Computed values

amorphous InGaZnO4, O atom (bonded to 1 In and 2 Zn; to 1 In and 3 Zn without the defect; 3.75 Å from the defect) at an O vacancy holding one H (charge +1; as H on metal; the missing O was bonded to 1 Ga and 2 Zn; nearest metals Zn at 1.9 Å, Zn at 2.1 Å, Ga at 2.1 Å, Zn at 2.8 Å and In at 3.3 Å) by HSE06 on r²SCAN geometries (remark: such values missed their lab check; a learned potential made the glass; includes a lasting rearrangement of the glass) => oxygen-17 quadrupolar coupling C_Q 4.76 MHz